Computed values

With DFT-r2SCAN, we obtain for a neutral palladium vacancy defect in Ba2Pd6SiAs [R-3m, No. 166] (30-atom host supercell, chemical potentials taken from the elemental phases) a formation energy E_f of 0.94 eV.
With PET-OMat-S (machine-learned potential), we obtain for a neutral nitrogen vacancy defect (site 2 of 3) in Ti3Hf2C2N3 [Imm2, No. 44] (50-atom host supercell, chemical potentials taken from the elemental phases) a formation energy E_f of 2.81 eV.